La$_{2}$IrGa$_{8}$ [P4/mmm] by r²SCAN → volume 20.4 Å^3/atom
KLiMnI$_{4}$ [I$\bar{4}$] by r2SCAN+U+rVV10 → ΔE$_{hull}$ 58 meV per atom, calculated density 3.71 g/cm3, formation energy with SOC -1.164 eV/atom
GdH2Br [R-3m] by r2SCAN+rVV10 → K/μ 1.58, longitudinal wave velocity 3.41 km/s, transverse sound velocity 1.99 km/s, average sound velocity 2.21 km/s, Debye temp. 261 K, minimal lattice thermal conductivity (k$_{min}$) 0.65 W/m-K
BaCuScTe2S [Cmcm] by r2SCAN+rVV10 → K/μ 1.64, longitudinal wave velocity 4.14 km/s, transverse sound velocity 2.40 km/s, average sound velocity 2.66 km/s, Debye temp. 268 K, minimal lattice thermal conductivity (k$_{min}$) 0.57 W/m-K
Cs2Po2Se3 [C2/m] by HSE → calculated band-gap energy (incl. SOC) 0.27 eV
CsScP2SeS6 [C2] by r2SCAN+rVV10 → ΔE$_{hull}$ 0.0 meV per atom, energy of cohesion 4.01 eV/atom, calculated density 2.92 g/cm3
BaPd$_{4}$Ga$_{8}$ [I4/mmm] by r²SCAN → electronic density of states at the Fermi level N(E$_{F}$) 0.31 per eV per atom
Hf$_{3}$PtAu$_{2}$Zn$_{3}$ [P$\bar{6}$2m] by r²SCAN → average Bader volume per Hf atom 14.1 Å3, average Bader volume per Pt atom 23.0 Å3, average Bader volume per Au atom 25.3 Å3, average Bader volume per Zn atom 14.2 Å3